DFT results

crystal & symmetry & case & method & remark & HSE06-calculated migration energy E_m of Cu_i along the easiest route [eV] \\
\hline
monoclinic SnV₄O₁₂ & C2 & - & HSE06 (on a learned potential's structures, which DFT didn't relax again where its forces were small, with any size correction from that potential's own relaxations, and in HSE06's lattice) & - & 0.944 \\
SnVO4 & Cmmm & - & HSE06 (on a learned potential's structures, which DFT didn't relax again where its forces were small, with any size correction from that potential's own relaxations, and in HSE06's lattice) & here with no correction for the supercell's size & 0.359 \\
monoclinic potassium tetratitanate (K₂Ti₄O₉) & C2/m & - & HSE06 (on a learned potential's structures, which DFT didn't relax again where its forces were small, with any size correction from that potential's own relaxations, and in HSE06's lattice) & - & 0.632 \\
Ge3SiO8 & P3221 & - & a search for hops corrected in HSE06 (with a learned potential, which alone relaxed some or all structures) & - & 0.15 \\
rhombohedral La₃Mn₂Sb₃O₁₄ & R3̄m & - & HSE06 (on a learned potential's structures, which DFT didn't relax again where its forces were small, with any size correction from that potential's own relaxations, and in HSE06's lattice) & - & 1.206 \\
Ca2Al2O5 & Ima2 & ion: Cu, by: interstitial, directions: 1 & a search for hops corrected in HSE06 (with a learned potential, which alone relaxed some or all structures) & here with no correction for the supercell's size & 0.46 \\
scheelite-type calcium molybdenum oxide & - & - & a search for hops corrected in HSE06 (with a learned potential, which alone relaxed some or all structures) & - & 1.12 \\
BaLa2PdO5 & P4/mbm & ion: Cu, by: interstitial, directions: 1 & a search for hops corrected in HSE06 (with a learned potential, which alone relaxed some or all structures) & - & 0.802 \\
tetragonal MgHfN₂ & I4₁/amd & - & a search for hops corrected in HSE06 (with a learned potential, which alone relaxed some or all structures) & - & 0.829 \\
double perovskite Ca₂NiWO₆ & - & - & a search for hops corrected in HSE06 (with a learned potential, which alone relaxed some or all structures) & - & 0.369 \\
pyrochlore terbium tin oxide & - & - & a search for hops corrected in HSE06 (with a learned potential, which alone relaxed some or all structures) & - & 1.712 \\
monoclinic tristrontium magnesium disilicate (Sr₃MgSi₂O₈) & C2/c & - & a search for hops corrected in HSE06 (with a learned potential, which alone relaxed some or all structures) & here with no correction for the supercell's size & 0.681 \\
tetragonal ZnAl₂GeN₄ & I4̄2m & ion: Cu, by: interstitial, directions: 1 & a search for hops corrected in HSE06 (with a learned potential, which alone relaxed some or all structures) & - & 1.375 \\
monoclinic Ca₂Ti₃O₈ & C2/m & - & HSE06 (on a learned potential's structures, which DFT didn't relax again where its forces were small, with any size correction from that potential's own relaxations, and in HSE06's lattice) & here with no correction for the supercell's size & 0.577 \\
BaW2O6 & C2/m & - & a search for hops corrected in HSE06 (with a learned potential, which alone relaxed some or all structures) & - & 0.337 \\
orthorhombic Y₃AlO₆ & Cmc2₁ & - & a search for hops corrected in HSE06 (with a learned potential, which alone relaxed some or all structures) & - & 0.582 \\
trigonal CsK₂ScV₂O₈ & P3̄m1 & - & a search for hops corrected in HSE06 (with a learned potential, which alone relaxed some or all structures) & - & 0.894 \\
triclinic iron(II) pyroborate (Fe₂B₂O₅) & P1̄ & - & HSE06 (on a learned potential's structures, which DFT didn't relax again where its forces were small, with any size correction from that potential's own relaxations, and in HSE06's lattice) & - & 0.155 \\
Ba5Y8Zn4O21 & I4/m & - & a search for hops corrected in HSE06 (with a learned potential, which alone relaxed some or all structures) & - & 0.458 \\
β-aluminium titanate & Cmcm & ion: Cu, by: interstitial, directions: 1 & a search for hops corrected in HSE06 (with a learned potential, which alone relaxed some or all structures) & - & 1.114 \\
orthorhombic calcium scandium oxide (CaSc₂O₄) & Pnma & - & HSE06 (on a learned potential's structures, which DFT didn't relax again where its forces were small, with any size correction from that potential's own relaxations, and in HSE06's lattice) & here with no correction for the supercell's size & 0.166 \\
ilmenite-type TiSnO3 & R-3 & - & a search for hops corrected in HSE06 (with a learned potential, which alone relaxed some or all structures) & - & 1.004 \\
monoclinic La₄Ti₃O₈S₄ & C2 & - & HSE06 (on a learned potential's structures, which DFT didn't relax again where its forces were small, with any size correction from that potential's own relaxations, and in HSE06's lattice) & - & 1.272 \\
rhombohedral V₃MoO₆ & R3 & ion: Cu, by: interstitial, directions: 1 & a search for hops corrected in HSE06 (with a learned potential, which alone relaxed some or all structures) & - & 1.899 \\